Formula, Case, Method, Remark, Result
"NH2/NH-terminated β-Si3N4(0001) (6.0 NH2/nm², 6.0 NH/nm²)", "etch step (*N)2(*NH)SiH + H2O(g) → (*N)2(*NH)Si(OH) + H2(g) (H2O replacing H), cell area 1.50 nm²", HSE06-D3(BJ)//r2SCAN+rVV10, r2SCAN+rVV10 missed its lab check on barriers, activation energy from the adsorbed state 2.19 eV; transition-state energy relative to the separated reactants 1.62 eV; ΔE‡_rev (adsorbed products → TS) 2.92 eV
HF adsorbed on bare GaP(110), "coverage 0.80 per nm², intact", r2SCAN+rVV10, -, surface deformation energy 0.11 eV; adsorbate strain energy (distortion/interaction analysis) 0.08 eV; adsorbate-surface interaction energy E_int at the adsorbed geometry -0.86 eV; non-local dispersion part of the adsorption energy -0.08 eV; ZPE change on adsorption 0.04 eV; harmonic wavenumber of the highest-frequency adsorbate mode 2916 cm^-1
pristine Ir(111), "C atom (bonded to H and 2 O) of intact adsorbed HCOOH, coverage 0.98 × 10¹⁴ cm⁻²", r2SCAN on r2SCAN+rVV10 geometries, -, "Bader atomic charge q(C) in the electronic ground state 1.62 e; C Bader charge (core-hole state, incl. hole charge) 0.39 e; gain in QTAIM electron population of the adsorbate due to the core hole (exaggerates the charge transfer) 0.89"
"hydroxylated monoclinic ZrO2(-111), with 4.5 bridging OH per nm²", "reaction O-H* + Ru(EtCp)2 → O-Ru(EtCp)* + EtCpH (Ru(EtCp)2 = bis(ethylcyclopentadienyl)ruthenium) at a full inhibitor layer of butylphosphonic acid (bound by BuPO3H2 + OH* → PC4H10O3* + H2O; 4.5 per nm²), less one molecule per cell,, 1.33 nm² cell", r2SCAN+rVV10, "not checked against measurements; from a constrained structure, not a true saddle; the reference layer relaxed to a lower form", "transition-state energy relative to the separated reactants 4.42 eV; activation barrier from the adsorbed state 5.39 eV; shift of the transition-state energy by the inhibitor, inhibited less uninhibited surface, each at its best site 3.64 eV"
interfacial Al in the Ru(0001)/N-TiN(111) coincidence interface (N-terminated TiN), "one solute per 1.01 nm² of interface, lattice-matched at 16:13 surface cells with a 13.9° twist, mismatch strain of 0.3% and 0.3% taken up by TiN", r²SCAN, "not checked against measurements; an idealized interface, with no sites tried inside the TiN", "segregation energy at the most stable site, relative to a substitutional site in bulk Ru (negative = favorable segregation) -0.86 eV"
InGaZnO4 in the amorphous state, "O atom (neighbours Ga at 1.90 Å (which has 4 O), Zn at 1.92 Å (4 O), Zn at 1.96 Å (4 O), In at 2.62 Å (5 O); 2.5 Å from the defect) at interstitial H (charge -1; as H on metal; nearest metals Zn at 1.7 Å, Ga at 1.7 Å, Zn at 2.7 Å, Ga at 3.2 Å and Ga at 3.2 Å)", r²SCAN, "such values missed their lab check; a learned potential made the glass; usually not the lowest form at this charge; the sign means little, as η is near 1", electric quadrupole coupling constant C_Q of the O-17 nucleus 2.69 MHz; η (EFG) 0.98
amorphous InZnO_x (In/Zn = 1/3), "O atom (bonded to 3 In and 1 Zn at 1.93 to 2.33 Å), quenched sample no. 3, free of defects", r²SCAN, "such values missed their lab check; a learned potential made the glass; the sign means little, as η is near 1", electric quadrupole coupling constant C_Q of the O-17 nucleus 3.42 MHz; η (EFG) 0.90
reaction Ru(C6H6)(tmm)(g) + 4 CH3CH2OH(g) → Ru(s) + 4 CH3CHO(g) + 5 C2H4(g), tmm: trimethylenemethane, CCSD(T) with measured sublimation enthalpies, -, reaction enthalpy at 298 K 2.67 eV